Computed values

According to GGA-PBEsol, ScNiLiAl (F-43m) has an incompressibility of 94 GPa.
According to r²SCAN, K2CdSnBr6 (R3) has an incompressibility of 24 GPa.
According to r²SCAN, Sr3Ga2O6 (R-3c) has an incompressibility of 75 GPa.
According to r²SCAN, LiNbPtZn (F-43m) has an incompressibility of 162 GPa.
According to GGA-PBEsol, Y2GaAlN4 (C2/m) has an incompressibility of 192 GPa.
According to GGA-PBEsol, SrCaP4 (C2) has an incompressibility of 50 GPa.
According to MACE-MPA-0 (machine-learned potential), MnGaB (Cmmm) has an incompressibility of 159 GPa.
At the GGA-PBEsol level, Ba3Si2Ge2 (Immm) shows an incompressibility of 42 GPa.